Calculated properties

SiO<sub>2</sub>(101) (α-cristobalite, 4.9 single silanols/nm²), band of the antisymmetric C-H stretch of CH3 bonded to Si (6 modes per cell) at the reacting site before the step O-SiMe3* + ZrCp(NMe2)3 → O-Zr(C5H5)(NMe2)2* + SiMe3(NMe2) (earlier: SiMe3(NMe2) binds at O-H and loses NMe2 as HNMe2), in-plane cell area of 1.6 nm² by r2SCAN+rVV10 (remark: such values missed their lab check in r2SCAN+rVV10) => harmonic frequency ω of the band's lowest-frequency mode 3089 cm⁻¹, harmonic wavenumber of the highest mode in the band 3098 cm⁻¹, ω<sub>harm</sub> for an E-field along the surface normal 3097 cm⁻¹, harmonic IR band position for light polarized parallel to the surface 3091 cm⁻¹